ordered Mg<sub>0.75</sub>Zn<sub>0.25</sub>O (C2/m, #12), (010) plane strained biaxially by -0.8% by DFT (r2SCAN) -> energy relative to the unstrained cell 1.607 meV/atom, mean in-plane stress, positive in tension -3.236 GPa
Al<sub>5</sub>InAs<sub>6</sub> (aluminum indium arsenide) (P-31m, #162), uniaxially strained by -1% along [1-100] by PET-OMat-S (machine-learned potential) -> energy relative to the unstrained cell 0.465 meV/atom, uniaxial stress, positive in tension -0.751 GPa
Ba3CaTa2O9 (P-3m1), +1.5% shear strain between [1-100] and [11-20] by CHGNet 0.3.0 (machine-learned potential) -> energy relative to the unstrained cell 0.553 meV/atom, shear stress 0.783 GPa
chalcopyrite CuInSe<sub>2</sub> (I-42d, #122), (110) plane strained biaxially by +2.4% by N12 -> energy relative to the unstrained cell 8.187 meV/atom, mean in-plane stress, positive in tension 2.352 GPa
AgCu2PS4 (Pmn21), +0.8% biaxial strain in the (001) plane by DFT (r2SCAN) -> energy relative to the unstrained cell 1.003 meV/atom, mean in-plane stress, positive in tension 1.076 GPa
ordered In<sub>0.25</sub>Ga<sub>0.75</sub>N (R3m, #160), sheared by +2.25% between the [1-100] and [11-20] axes by DFT (PBEsol) -> energy relative to the unstrained cell 1.914 meV/atom, shear stress 2.204 GPa
intermetallic W<sub>8</sub>Hg (I4/mmm, #139), +3.6% [001] uniaxial strain, lateral dimensions fixed by CHGNet 0.3.0 (machine-learned potential) -> energy relative to the unstrained cell 21.02 meV/atom, uniaxial stress, positive in tension 10.86 GPa
PoGa<sub>2</sub>S<sub>4</sub> (I4/m, #87), (001) plane strained biaxially by +2.4% by DFT (PBEsol) -> energy relative to the unstrained cell 2.848 meV/atom, mean in-plane stress, positive in tension 0.748 GPa
Ba<sub>2</sub>CuAgCd<sub>2</sub>S<sub>5</sub> (Cm, #8), (001) plane strained biaxially by +2.25% by DFT (r2SCAN) -> energy relative to the unstrained cell 6.794 meV/atom, mean in-plane stress, positive in tension 1.988 GPa
RbKCaH4 (I4mm), +3.6% shear strain between [001] and [100] by SevenNet-l3i5 (machine-learned potential) -> energy relative to the unstrained cell 1.125 meV/atom, shear stress 0.479 GPa
BSi<sub>2</sub>As (I-42d, #122), +1.5% biaxial strain in (001), no Poisson relaxation by DFT (PBEsol) -> energy relative to the unstrained cell 5.582 meV/atom, mean in-plane stress, positive in tension 3.768 GPa
B3 AlAs, (111) plane strained biaxially by -0.5% by DFT (r2SCAN) -> energy relative to the unstrained cell 0.632 meV/atom, mean in-plane stress, positive in tension -0.886 GPa
LaAlSeS (Pm), -0.8% biaxial strain in the (001) plane by DFT-LDA -> energy relative to the unstrained cell 1.255 meV/atom, mean in-plane stress, positive in tension -1.118 GPa
intermetallic IrPtSn<sub>4</sub> (P4/mmm, #123), (001) plane strained biaxially by -1.6% by SG4 -> energy relative to the unstrained cell 4.689 meV/atom, mean in-plane stress, positive in tension -2.545 GPa
Ag<sub>2</sub>BiAsO<sub>6</sub> (C2, #5), uniaxially strained by +2.4% along [100] by r²SCAN+SOC -> energy relative to the unstrained cell 3.271 meV/atom, uniaxial stress, positive in tension 3.234 GPa
Ba<sub>2</sub>AgAuSb<sub>2</sub> (barium silver gold antimonide) (Pc, #7), uniaxially strained by +0.5% along [100] by DFT (r2SCAN) -> energy relative to the unstrained cell 0.132 meV/atom, uniaxial stress, positive in tension 0.267 GPa
CdGaSbTe (R3m, #160), (0001) plane strained biaxially by +2.25% by optB88-vdW -> energy relative to the unstrained cell 7.774 meV/atom, mean in-plane stress, positive in tension 1.491 GPa
PtAu3 (C2/m), +2.4% biaxial strain in the (001) plane, other dimensions held by EAM (force field) -> energy relative to the unstrained cell 22.04 meV/atom, mean in-plane stress, positive in tension 7.037 GPa
ordered In<sub>0.75</sub>Ga<sub>0.25</sub>Se (R3m, #160), uniaxially strained by -1.6% along [11-20] by r²SCAN+D3(BJ) -> energy relative to the unstrained cell 1.540 meV/atom, uniaxial stress, positive in tension -1.104 GPa
MgCN2 (R-3m), +1% biaxial strain in the (11-20) plane, other dimensions held by SevenNet-0 (machine-learned potential) -> energy relative to the unstrained cell 2.110 meV/atom, mean in-plane stress, positive in tension 2.960 GPa
ordered Mg<sub>0.5</sub>Hg<sub>0.5</sub>Se (P-4m2, #115), (001) plane strained biaxially by +1.2% by r²SCAN+SOC -> energy relative to the unstrained cell 1.028 meV/atom, mean in-plane stress, positive in tension 0.502 GPa
ordered Ga<sub>0.25</sub>Al<sub>0.75</sub>N (C2/m, #12), (001) plane strained biaxially by -3% by OFR2 -> energy relative to the unstrained cell 29.81 meV/atom, mean in-plane stress, positive in tension -19.44 GPa
In<sub>3</sub>AlAs<sub>2</sub>Sb<sub>2</sub> (P3m1, #156), uniaxially strained by -2% along [0001] by GAM -> energy relative to the unstrained cell 3.323 meV/atom, uniaxial stress, positive in tension -1.597 GPa
B1 ZnO, (110) plane strained biaxially by +0.75% by AM05 -> energy relative to the unstrained cell 0.981 meV/atom, mean in-plane stress, positive in tension 2.158 GPa
Li<sub>4</sub>OBr<sub>2</sub> (I4/mmm, #139), uniaxially strained by +1.5% along [110] by LAK -> energy relative to the unstrained cell 0.637 meV/atom, uniaxial stress, positive in tension 0.907 GPa
scheelite ScVO<sub>4</sub>, (001) plane strained biaxially by +1.5% by DFT (PBEsol) -> energy relative to the unstrained cell 4.673 meV/atom, mean in-plane stress, positive in tension 4.697 GPa
intermetallic CaSn<sub>2</sub> (P-3m1, #164), uniaxially strained by +1.5% along [11-20] by hybrid DFT (HSE06) -> energy relative to the unstrained cell 1.047 meV/atom, uniaxial stress, positive in tension 0.715 GPa
ZB InP, sheared by +1.8% between the [001] and [110] axes by vdW-DF-cx -> energy relative to the unstrained cell 1.056 meV/atom, shear stress 0.724 GPa
MgGaTlSe<sub>2</sub>Te<sub>2</sub> (C2, #5), sheared by +3% between the [001] and [010] axes by PET-MAD-S 1.6 (machine-learned potential) -> energy relative to the unstrained cell 1.865 meV/atom, shear stress 0.645 GPa
AcHgO<sub>6</sub>I (P312, #149), (0001) plane strained biaxially by -3% by r²SCAN+D3(BJ) -> energy relative to the unstrained cell 19.12 meV/atom, mean in-plane stress, positive in tension -6.578 GPa
HgCaI2 (R-3m), biaxially strained by +4.5% in the (11-20) plane by PET-OMat-S (machine-learned potential) -> energy relative to the unstrained cell 5.960 meV/atom, mean in-plane stress, positive in tension 0.397 GPa
ZrW<sub>2</sub>S<sub>5</sub>Se (Cm, #8), (001) plane strained biaxially by +1.5% by rev-vdW-DF2 -> energy relative to the unstrained cell 3.271 meV/atom, mean in-plane stress, positive in tension 1.677 GPa